Computed values

trigonal Co₂PtTe₆ (112̄0) (P3̄1m), 10.0 Å film / r2SCAN meta-GGA / DOS near EF (about ±0.2 eV): 0.714 states/eV per atom
trigonal AuAgCuIn (112̄0) (P3m1), 4.5 Å film / r2SCAN meta-GGA (remark: doubtful) / DOS near EF (about ±0.2 eV): 0.366 states/eV per atom
Cu₂Sn₃, (0001)-oriented film, about 13 Å thick, with Sb for the outermost Sn / DFT-LDA / DOS near EF (about ±0.2 eV): 0.433 states/eV per atom
hexagonal Ta₂RuN₃ (101̄0) (P6̄2m), 8.9 Å film / mBEEF / DOS near EF (about ±0.2 eV): 0.551 states/eV per atom
Zr₃As₂, (001)-oriented film, about 10 Å thick / WC / DOS near EF (about ±0.2 eV): 0.812 states/eV per atom
tetragonal WMo₆ (101) (I4/mmm), 9.3 Å film / r2SCAN meta-GGA / DOS near EF (about ±0.2 eV): 0.707 states/eV per atom
tetragonal Co₅CuGa₄ (110) (P4/mmm), 6.0 Å film / GGA-PBEsol / DOS near EF (about ±0.2 eV): 1.143 states/eV per atom / spin polarization around the Fermi energy: -55.90 % / highest spin moment of any atom: 1.157 μ_B
hexagonal YAuIn (101̄0) (P6̄2m), 6.6 Å film / r²SCAN+SOC (remark: doubtful) / DOS near EF (about ±0.2 eV): 1.037 states/eV per atom
rhombohedral HfTi₂C₂ (112̄0) (R3̄m), 6.3 Å film / HSE06 hybrid DFT / DOS near EF (about ±0.2 eV): 0.523 states/eV per atom
In2GaP2As (P-3m1), (11-20) surface, 9.5 Å film / mTASK / DOS near EF (about ±0.2 eV): 0.245 states/eV per atom
trigonal TaTi₂C₃ (P3̄m1) / r²SCAN+SOC / DOS near EF (about ±0.2 eV): 0.243 states/eV per atom
rhombohedral LaIrAs₂ (112̄0) (R3̄m), 8.1 Å film / HSE06 hybrid DFT (remark: doubtful) / DOS near EF (about ±0.2 eV): 0.251 states/eV per atom
monoclinic Ti₂Sn₃S₆Se₄ (C2/m), 2D slab, 1 layer / TM / DOS near EF (about ±0.2 eV): 0.177 states/eV per atom
Y2ZnSn (P21/m), (010) surface, 4.2 Å film / BEEF-vdW / DOS near EF (about ±0.2 eV): 1.455 states/eV per atom
tetragonal VPt₃Zn₂ (P4/mmm) / GGA-PBEsol / DOS near EF (about ±0.2 eV): 0.510 states/eV per atom / G_VRH: 91.60 GPa / Hill-averaged Young's modulus: 241.1 GPa / C11: 400.9 GPa / C12: 103.7 GPa / C13: 168.9 GPa
rhombohedral CaYSeS (112̄0) (R3m), 7.9 Å film / GGA-PBEsol / DOS near EF (about ±0.2 eV): 0.491 states/eV per atom
orthorhombic Sc₂Si₃ (100) (Fdd2), 9.0 Å film / HSE06 hybrid DFT / DOS near EF (about ±0.2 eV): 0.399 states/eV per atom
orthorhombic Sr₂Cu₃O₅ (Cmmm) / r²SCAN+D3(BJ) / DOS near EF (about ±0.2 eV): 0.308 states/eV per atom
Y2GaSi2 (Immm), (100) surface, 8.0 Å film / HSE06 hybrid DFT / DOS near EF (about ±0.2 eV): 0.367 states/eV per atom
LaV6Sn6 (P6/mmm), (10-11) surface, 4.2 Å film / BLYP / DOS near EF (about ±0.2 eV): 0.959 states/eV per atom / spin polarization around the Fermi energy: 0.36 % / highest spin moment of any atom: 0.573 μ_B
Ca2CuFeO3S, (100) film, about 8 Å thick, with Mn for the outermost Fe / GGA-PBEsol / DOS near EF (about ±0.2 eV): 0.264 states/eV per atom / spin polarization around the Fermi energy: -27.81 % / highest spin moment of any atom: 3.074 μ_B
BaNi₂Si, (100)-oriented film, about 10 Å thick, with Sr for the outermost Ba / HSE06 hybrid DFT / DOS near EF (about ±0.2 eV): 0.323 states/eV per atom
orthorhombic Pd₃CuZn (010) (Cmcm), 8.3 Å film / r²SCAN+SOC / DOS near EF (about ±0.2 eV): 0.443 states/eV per atom
BaRu₂As₂, (101)-oriented film, about 8 Å thick (on the ordered crystal's own axes) / DFT-LDA / DOS near EF (about ±0.2 eV): 0.964 states/eV per atom
tetragonal Sc₂Zn (100) (I4/mmm), 6.5 Å film / r2SCAN meta-GGA / DOS near EF (about ±0.2 eV): 1.182 states/eV per atom
cubic RhPt₃ (111) (Pm3̄m), 9.0 Å film / GGA-PBEsol (remark: doubtful) / DOS near EF (about ±0.2 eV): 1.991 states/eV per atom
rhombohedral MgSc₄AgZn₂ (112̄0) (R3̄m), 11.9 Å film / HSE06 hybrid DFT / DOS near EF (about ±0.2 eV): 0.698 states/eV per atom
orthorhombic Mg₅ZnGa₆ (001) (Immm), 19.0 Å film / r2SCAN meta-GGA / DOS near EF (about ±0.2 eV): 0.357 states/eV per atom
Ru2Co (P-3m1), (0001) surface, 6.3 Å film / r2SCAN meta-GGA / DOS near EF (about ±0.2 eV): 1.274 states/eV per atom / spin polarization around the Fermi energy: 5.19 % / highest spin moment of any atom: 1.885 μ_B
La6P5S (C2/m), (010) surface, 6.3 Å film / r²SCAN+D4 / DOS near EF (about ±0.2 eV): 0.405 states/eV per atom
rhombohedral Cr₂TaNbC₄ (112̄0) (R3̄m), 7.7 Å film / HISS / DOS near EF (about ±0.2 eV): 0.241 states/eV per atom / spin polarization around the Fermi energy: 38.92 % / highest spin moment of any atom: 2.823 μ_B
Fe₂Pt₂Ni₅, (100)-oriented film, about 12 Å thick (on the ordered crystal's own axes), with Pd for the outermost Ni / BEEF-vdW / DOS near EF (about ±0.2 eV): 0.975 states/eV per atom / spin polarization around the Fermi energy: -62.53 % / highest spin moment of any atom: 2.880 μ_B